Calculated properties

[r2SCAN] monoclinic Pb2SeTe (Pm, #6), (010) in-plane biaxial strain of -3%: m_e* = 0.16 m₀
[PBE0@PBE] rhombohedral Li2NbBiO6 (R-3, #148), -0.75% uniaxial strain parallel to [0001]: theoretical band gap = 3.73 eV